Calculated properties

## wurtzite HgS (P6_3mc), lattice parameters set to CdS values
DFT-PBE results
bulk modulus K: 58 GPa
observed: unstrained HgS (α (cinnabar), P3121): bulk modulus 19.4 GPa (298 K)